Calculated properties

zeta′-Au$_5$Sn, substitutional sodium impurity at the gold site (next to 10 Au and 2 Sn), 1 in 20; PBEsol; substitution energy -0.5 eV
L12 TiAl$_3$ in Pm-3m, substitutional bismuth impurity at the titanium site, 1 in 8; LDA; substitution energy 4.5 eV
CoIrSi4 in P4/mmm, Au substituting for Ir, 1 in 4; PBEsol; substitution energy 1.6 eV
Ti$_5$Sn$_3$ in P6$_3$/mcm, substitutional yttrium impurity at the titanium site (15-fold site), 1 in 20; SevenNet-0 (machine-learned potential); substitution energy -0.4 eV
Fe3Si in Fm-3m, Mo substituting for Fe (next to 8 Fe), 1 in 24; r²SCAN; substitution energy 1.0 eV
Ca$_3$Ga$_2$Ge$_4$ in C2/m, substitutional arsenic impurity at the germanium site (next to 1 Ga and 2 Ge), 1 in 12; HSE06; substitution energy -0.2 eV
Zr4V2C3N3 in P3m1, Co substituting for V (next to 6 N), 1 in 6; PET-OMat-S (machine-learned potential); substitution energy 2.5 eV
ordered AlP$_{0.125}$As$_{0.75}$Sb$_{0.125}$ in Pmm2, substitutional tin impurity at the antimony site, 1 in 4; PET-OMat-S (machine-learned potential); substitution energy 1.3 eV
wolframite-type NiWO$_4$, substitutional gallium impurity at the tungsten site, 1 in 4; PBEsol (remark: not the ground state); substitution energy 4.2 eV
LiNbO3-type ZnSnO$_3$, substitutional ruthenium impurity at the zinc site, 1 in 8; HSE06 (remark: doubtful: it includes the strain energy of another functional's geometry); substitution energy 2.6 eV
HfAgGe$_2$ in P4/nmm, substitutional silicon impurity at the germanium site (next to 4 Ge and 4 Hf), 1 in 16; HSE06 (remark: doubtful: it includes the strain energy of another functional's geometry); substitution energy 0.0 eV
Cu$_3$PSe$_4$ in Pmn2$_1$, substitutional cobalt impurity at the copper site (site 2 of 2), 1 in 12; HSE06 (remark: doubtful: it includes the strain energy of another functional's geometry); substitution energy 0.0 eV
La$_2$Pd$_4$Ga$_3$Si in C222, substitutional zinc impurity at the gallium site (4-fold site), 1 in 9; PET-OMAD-S (machine-learned potential) (remark: doubtful: it relaxed to a cell whose proportions differ from the given one's by over 8%); substitution energy 0.2 eV
Ge$_2$BiSb$_3$Te$_8$ in Cm, substitutional mercury impurity at the antimony site (site 2 of 3), 1 in 9; HSE06 (remark: doubtful: it includes the strain energy of another functional's geometry); substitution energy 0.2 eV
VTe$_2$H in R3m, substitutional niobium impurity at the vanadium site, 1 in 13; PET-OMAD-S+D3(BJ) (machine-learned potential); substitution energy -0.7 eV
ordered NbGa$_{1.5}$Al$_{1.5}$ in P-4m2, substitutional zirconium impurity at the niobium site, 1 in 8; LDA (remark: doubtful: it includes the strain energy of another functional's geometry); substitution energy -0.4 eV
MnFe$_2$Co$_3$Ni$_6$ in P2/m, substitutional silver impurity at the iron site, 1 in 4; HSE06 (remark: doubtful: it includes the strain energy of another functional's geometry); substitution energy 1.8 eV
2H-NbS$_2$, substitutional strontium impurity at the niobium site, 1 in 8; rVV10; substitution energy 2.2 eV
Sr$_2$RuCo$_3$Ge$_4$ in C222, substitutional aluminum impurity at the germanium site (next to 4 Co), 1 in 12; r²SCAN; substitution energy 0.6 eV
NaAuPbTe2 in P-1, Ag substituting for Pb, 1 in 6; PBEsol; substitution energy 1.3 eV
Sc$_2$IrAl in Fm-3m, substitutional hafnium impurity at the scandium site, 1 in 16; PET-OMAD-S (machine-learned potential); substitution energy 0.3 eV
alpha-Al$_2$O$_3$ in R-3c, substitutional phosphorus impurity at the aluminum site, 1 in 16; PBEsol; substitution energy 6.9 eV
Mo3Pt2Cu3 in P-4m2, Ir substituting for Pt (next to 8 Cu and 4 Mo), 1 in 8; r²SCAN; substitution energy 0.4 eV
WP4 in C2/c, As substituting for P (next to 2 P and 2 W), 1 in 24; PET-MAD-S 1.6 (machine-learned potential); substitution energy 0.6 eV